Simulation summary

Calculations on ordered Sr0.5Ca0.5Te (R-3m) with r2SCAN+rVV10 yield a K/G of 1.56, a compressional wave velocity of 3.96 km s⁻¹, a transverse sound velocity of 2.33 km s⁻¹, a mean sound velocity vm of 2.58 km s⁻¹, a T_Debye of 236 K and a minimum lattice thermal conductivity of 0.45 W/mK.

Calculations on Ti4SnGeN2 (P-6m2) with DFT (r2SCAN) yield a mean atoms-in-molecules (AIM) charge on Ti of 1.47 e, a mean atoms-in-molecules (AIM) charge on Sn of -0.93 e, a mean atoms-in-molecules (AIM) charge on Ge of -1.09 e and a mean atoms-in-molecules (AIM) charge on N of -1.92 e.

With DFT (r2SCAN), we obtain for Zr2Cu3Al (P63/mmc) a CIELAB lightness L* of 80, a CIELAB a* of 1, a CIELAB yellow-blue coordinate b* of 1 and a chroma C* of 2.

Calculations on CoFe2Br8 (C2/m) with r2SCAN+U+rVV10 yield a magnetic moment per atom of 0.00 μB per atom.